Calculated properties

crystal & symmetry & system & theory & remark & result \\
\hline
gold & Fm-3m & unsupported (111) film with a thickness of 1.43 nm, made, 6 monolayers, 300 K, transport along [10-1] & PBEsol + non-self-consistent spin-orbit coupling on rescaled r2SCAN geometries & not checked against measurements & ballistic conductance per width (Fermi level shifted by -0.2 eV) 16.5 G₀/nm; ballistic conductance per width (Fermi level shifted by -0.1 eV) 16.8 G₀/nm; ballistic conductance per width (Fermi level shifted by +0.1 eV) 17.2 G₀/nm; ballistic conductance per width (Fermi level shifted by +0.2 eV) 17.7 G₀/nm \\
isolated slab with 8 metal-atom layers built from bulk ferroelectric Pca21 HfO2 in the (001) orientation & - & polar axis along c, 2 H2O adsorbed on each surface and 1 H⁺ transferred from the positive to the negative surface per 26 Å² cell & r2SCAN+rVV10 & not checked against measurements & mean cation Bader charge in cation layer 7 (counted from the polarization's positive face) 2.66 e; mean cation Bader charge in cation layer 8 (counted from the polarization's positive face) 2.67 e \\
amorphous indium-zinc oxide (5:1 In:Zn) & - & In atom (bonded to 6 O; 2.89 Å from the defect) at interstitial H (charge +1; as a hydroxyl; nearest metals In at 2.6 Å, In at 2.7 Å, In at 2.9 Å, In at 3.0 Å and In at 3.2 Å) & r2SCAN & such values missed their lab check, which had only other elements; a learned potential made the glass; the sign means little, as η is near 1 & quadrupole coupling C_Q of ¹¹⁵In 182 MHz; field-gradient asymmetry η 0.94 \\
the reaction CH2C(CH2)CH2O* + O* → CH2C(CH2)CHO* + OH* on Ru(10-11) & - & - & harmonic transition-state theory on RPBE//rev-vdW-DF2 & - & log10 of the forward rate constant in s⁻¹ (200 °C, per site at unit coverages) -1.6; log10 of the forward rate constant in s⁻¹ (300 °C, per site at unit coverages) 1.0; log10 of the forward rate constant in s⁻¹ (400 °C, per site at unit coverages) 2.8; log10 of the backward rate constant in s⁻¹ (300 °C, per site at unit coverages) 1.3 \\